Simulation summary

## transition state in the aqueous cleavage of the Zr-O bond of Zr(OH)2F-OZr(OH)3 (a cluster model of ZrO2) by acid hydrolysis with H3O⁺, 3 further explicit waters, etchant at 1 mol/L, hydrolysis; at this point: Zr-O breaks
ωB97M-V/SMD//B3LYP-D4 results
Zr-O Wiberg bond order (bond to the leaving group): 0.05
intrinsic atomic orbital charge on the central Zr: 1.87 e
intrinsic atomic orbital charge on the leaving O: -0.81 e

## transition state in the aqueous cleavage of the Zr-O bond of Zr(OH)3-OZr(OH)3 (a cluster model of ZrO2) by acid hydrolysis with H3O⁺, 3 further explicit waters, etchant at 1 mol/L, hydrolysis; at this point: Zr-O breaks
ωB97M-V/SMD//B3LYP-D4 results
Zr-O Wiberg bond order (bond to the leaving group): 0.04
intrinsic atomic orbital charge on the central Zr: 1.84 e
intrinsic atomic orbital charge on the leaving O: -0.84 e

## the intermediate in the aqueous cleavage of the Zr-O bond of ZrF3-OZr(OH)3 (a cluster model of ZrO2) by HCl, 3 further explicit waters, etchant at 1 mol/L, its parts already together, a path on which the metal first binds the new group; at this point: with the bond whole and a new group other than water on the metal
ωB97M-V/SMD//B3LYP-D4 results
Zr-O Wiberg bond order (bond to the leaving group): 0.53
intrinsic atomic orbital charge on the central Zr: 1.76 e
intrinsic atomic orbital charge on the leaving O: -0.81 e
Zr-Cl Wiberg bond order (new bond): 0.71

## the second intermediate in the aqueous cleavage of the Zr-O bond of Zr(OH)3-OSi(OH)3 (a cluster model of a silicate of Zr) by HF2⁻, 3 further explicit waters, etchant at 1 mol/L, a path on which the metal first binds the new group; at this point: with the bond whole and a new group other than water on the metal
ωB97M-V/SMD//B3LYP-D4 results
Zr-O Wiberg bond order (bond to the leaving group): 0.69
intrinsic atomic orbital charge on the central Zr: 1.77 e
intrinsic atomic orbital charge on the leaving O: -0.98 e